cubic La6Sn2NF [Fm-3m], 119Sn Mössbauer spectrum by r2SCAN+rVV10 -> Sn isomer shift relative to CaSnO3 or SnO2 1.76 mm/s, Mössbauer quadrupole splitting of tin 0.00 mm/s
tetragonal In4Sn4Bi [I4/mmm], 119Sn Mössbauer spectrum by r2SCAN meta-GGA -> Sn isomer shift relative to CaSnO3 or SnO2 2.95 mm/s, Mössbauer quadrupole splitting of tin 0.18 mm/s, Vzz(Sn) -2.11 ×10²¹ V/m², ηQ(Sn) 0.35
orthorhombic MgIn2GaSn2 [Ibam], 119Sn Mössbauer spectrum by r2SCAN meta-GGA -> Sn isomer shift relative to CaSnO3 or SnO2 2.25 mm/s, Mössbauer quadrupole splitting of tin 0.58 mm/s, Vzz(Sn) -6.97 ×10²¹ V/m², ηQ(Sn) 0.24
Mg5Zn4Sn [P4/mmm], 119Sn Mössbauer spectrum by r2SCAN meta-GGA -> Sn isomer shift relative to CaSnO3 or SnO2 2.51 mm/s, Mössbauer quadrupole splitting of tin 0.48 mm/s, Vzz(Sn) -5.74 ×10²¹ V/m², ηQ(Sn) 0.00
MgSn(BO3)2 [R-3], 119Sn Mössbauer spectrum by r2SCAN meta-GGA -> Sn isomer shift relative to CaSnO3 or SnO2 0.02 mm/s, Mössbauer quadrupole splitting of tin 0.21 mm/s, Vzz(Sn) -2.57 ×10²¹ V/m², ηQ(Sn) 0.00
orthorhombic Ga4SnS7 [Pmn21], 119Sn Mössbauer spectrum by r2SCAN meta-GGA -> Sn isomer shift relative to CaSnO3 or SnO2 3.55 mm/s, Mössbauer quadrupole splitting of tin 1.27 mm/s, Vzz(Sn) -14.7 ×10²¹ V/m², ηQ(Sn) 0.49
rhombohedral Sn3TeS8 [R-3m], 119Sn Mössbauer spectrum by r2SCAN+rVV10 -> Sn isomer shift relative to CaSnO3 or SnO2 1.09 mm/s, Mössbauer quadrupole splitting of tin -0.11 mm/s, Vzz(Sn) 1.33 ×10²¹ V/m², ηQ(Sn) 0.43
hexagonal Sc3Ir2Sn3 [P-62m], 119Sn Mössbauer spectrum by r2SCAN meta-GGA -> Sn isomer shift relative to CaSnO3 or SnO2 1.87 mm/s, Mössbauer quadrupole splitting of tin 1.02 mm/s, Vzz(Sn) -12.3 ×10²¹ V/m², ηQ(Sn) 0.15